DFT results

HCl-covered InP(110) (4.1 HCl/nm², initially bare), removal of one surface atom as InCl3(g), 1.47 nm² surface cell; r²SCAN+rVV10 (remark: not checked against measurements; an upper bound); removal energy of the most easily removed site found, with surface species providing any ligands 4.39 eV
initially bare W(110), after adsorbing 7.1 F per nm², removal of one surface atom as WF6(g), 0.85 nm² cell; RPBE//r²SCAN+rVV10 (remark: not checked against measurements; an upper bound); removal energy of the most easily removed site found, with surface species providing any ligands 4.53 eV
rearranged form of fluorinated monoclinic ZrO2(-111), with F, after adsorbing 4.5 HF per nm², removal of one surface atom as ZrF4(g), 1.33 nm² cell; RPBE//r²SCAN+rVV10 (remark: not checked against measurements; a rebuilt layer, which a real surface needn't reach; an upper bound); removal energy of the most easily removed site found, with surface species providing any ligands 0.40 eV
initially bare AlN(10-10), after adsorbing 3.2 HBr per nm², removal of one surface atom as AlBr3(g), 0.93 nm² cell; r²SCAN+rVV10 (remark: not checked against measurements; an upper bound); removal energy of the most easily removed site found, with surface species providing any ligands 7.73 eV
originally bare TiN(100) in which 5.6 N per nm² were replaced by 2 O apiece, removal of one surface atom as TiO2(g), 0.71 nm² surface cell; RPBE//r²SCAN+rVV10 (remark: not checked against measurements; a rebuilt layer, which a real surface needn't reach; an upper bound); removal energy of the most easily removed site found, with surface species providing any ligands 5.72 eV
Mo(110), with half a layer of O in threefold hollows (2×1), after adsorbing 10.7 Cl per nm², removal of one surface atom as MoOCl4(g), 1.12 nm² cell; RPBE//r²SCAN+rVV10 (remark: not checked against measurements; a rebuilt layer, which a real surface needn't reach; an upper bound); removal energy of the most easily removed site found, with surface species providing any ligands 1.03 eV
initially bare Ge(100), with buckled dimers (p(2×2)), after adsorbing 1.6 HF per nm², removal of one surface atom as GeF2(g), 1.28 nm² cell; rev-vdW-DF2//r²SCAN+rVV10 (remark: not checked against measurements; an upper bound); removal energy of the most easily removed site found, with surface species providing any ligands 2.54 eV
clean Ni(111) surface after uptake of 9.6 Cl atoms/nm², removal of one surface atom as NiCl2(g), 0.62 nm² surface cell; RPBE//r²SCAN+rVV10 (remark: not checked against measurements; an upper bound; its electronic state is in doubt); removal energy of the most easily removed site found, with surface species providing any ligands -0.70 eV
monoclinic HfO$_{2}$ ($\bar{1}$11), hydroxylated to 2.3 terminal and 2.3 bridging OH per nm², with 6.1 HF adsorbed per nm², removal of one surface atom as H2O(g), 1.31 nm² surface cell; rev-vdW-DF2//r²SCAN+rVV10 (remark: not checked against measurements; a rebuilt layer, which a real surface needn't reach; an upper bound); removal energy of the most easily removed site found, with surface species providing any ligands 0.69 eV
clean Pt(110) surface after uptake of 9.2 Cl atoms/nm², removal of one surface atom as PtCl2(g), 0.87 nm² surface cell; r²SCAN+rVV10 (remark: not checked against measurements; an upper bound; its electronic state is in doubt); removal energy of the most easily removed site found, with surface species providing any ligands 3.58 eV
bare Pd(111), removal of one surface atom as Pd(g), 0.79 nm² cell; r²SCAN+rVV10 (remark: not checked against measurements; an upper bound; its electronic state is in doubt; r2SCAN+rVV10's magnetism here may be an artefact); removal energy of the most easily removed site found, with surface species providing any ligands 5.48 eV
clean Cu(100) surface after uptake of 15.8 H atoms/nm², removal of one surface atom as CuH(g), 1.01 nm² surface cell; RPBE//r²SCAN+rVV10 (remark: not checked against measurements; a rebuilt layer, which a real surface needn't reach; an upper bound); removal energy of the most easily removed site found, with surface species providing any ligands 2.23 eV
rearranged configuration of the OH-covered amorphous InGaZnO$_{4}$ surface after exchange of 6.9 OH groups per nm² for Br, removal of one surface atom as GaBr3(g), 1.16 nm² surface cell; r²SCAN+rVV10 (remark: not checked against measurements; a rebuilt layer, which a real surface needn't reach; an upper bound; one patch of a glass that a learned potential made); removal energy of the most easily removed site found, with surface species providing any ligands 3.86 eV
(101) face of low cristobalite (SiO$_{2}$), initially with 4.9 surface F atoms/nm², following HF uptake of 2.5 molecules/nm², removal of one surface atom as H2O(g), 1.63 nm² surface cell; RPBE//r²SCAN+rVV10 (remark: not checked against measurements; a rebuilt layer, which a real surface needn't reach; an upper bound); removal energy of the most easily removed site found, with surface species providing any ligands 3.17 eV
clean Si(100)-p(2×2) with buckled dimers, removal of one surface atom as Si(g), 1.18 nm² surface cell; rev-vdW-DF2//r²SCAN+rVV10 (remark: not checked against measurements; an upper bound); removal energy of the most easily removed site found, with surface species providing any ligands 5.83 eV
initially bare Al(111), after adsorbing 4.8 F per nm², removal of one surface atom as AlF3(g), 0.83 nm² cell; rev-vdW-DF2//r²SCAN+rVV10 (remark: not checked against measurements; a rebuilt layer, which a real surface needn't reach; an upper bound); removal energy of the most easily removed site found, with surface species providing any ligands 1.72 eV
initially bare Si0.5Ge0.5(100), with buckled dimers (p(2×2)), after adsorbing 1.6 HCl per nm², removal of one surface atom as GeH(g), 1.23 nm² surface cell; r²SCAN+rVV10 (remark: not checked against measurements; an upper bound; one random arrangement of the alloy); removal energy of the most easily removed site found, with surface species providing any ligands 6.01 eV
initially bare rutile SnO$_{2}$(110) surface at HCl coverage of 1.6 nm⁻², removal of one surface atom as H2O(g), 1.29 nm² surface cell; HSE06//r²SCAN+rVV10 (remark: not checked against measurements; an upper bound; sensitive to the slab's thickness); removal energy of the most easily removed site found, with surface species providing any ligands 4.70 eV
initially bare α-Al2O3(0001), after adsorbing 15.3 HCl per nm², removal of one surface atom as H2O(g), 1.37 nm² cell; r²SCAN+rVV10 (remark: not checked against measurements; a rebuilt layer, which a real surface needn't reach; an upper bound); removal energy of the most easily removed site found, with surface species providing any ligands 1.69 eV
monolayer MoS2, after adsorbing 5.7 F per nm², removal of one surface atom as S2F(g), 1.40 nm² cell; RPBE//r²SCAN+rVV10 (remark: not checked against measurements; a rebuilt layer, which a real surface needn't reach; an upper bound; its electronic state is in doubt); removal energy of the most easily removed site found, with surface species providing any ligands -0.50 eV
rearranged form of bare C54-TiSi2(001), after adsorbing 3.8 Cl per nm², removal of one surface atom as TiCl(g), 1.57 nm² surface cell; rev-vdW-DF2//r²SCAN+rVV10 (remark: not checked against measurements; a rebuilt layer, which a real surface needn't reach; an upper bound); removal energy of the most easily removed site found, with surface species providing any ligands 6.06 eV
TaN(100) slab (cubic polymorph), initially bare, with Cl surface coverage of 10.4 atoms per square nanometre, removal of one surface atom as TaCl5(g), 0.77 nm² surface cell; r²SCAN+rVV10 (remark: not checked against measurements; a rebuilt layer, which a real surface needn't reach; an upper bound; r2SCAN+rVV10's magnetism here may be an artefact; the slab may be too thin; the starting surface has a lower form); removal energy of the most easily removed site found, with surface species providing any ligands 3.68 eV
clean Ru(0001) surface after uptake of 7.9 F atoms/nm², removal of one surface atom as RuF4(g), 0.76 nm² surface cell; rev-vdW-DF2//r²SCAN+rVV10 (remark: not checked against measurements; an upper bound); removal energy of the most easily removed site found, with surface species providing any ligands 6.81 eV
clean Ir(111) surface after uptake of 15.7 F atoms/nm², removal of one surface atom as IrF4(g), 0.76 nm² surface cell; r²SCAN+rVV10 (remark: not checked against measurements; an upper bound); removal energy of the most easily removed site found, with surface species providing any ligands 4.42 eV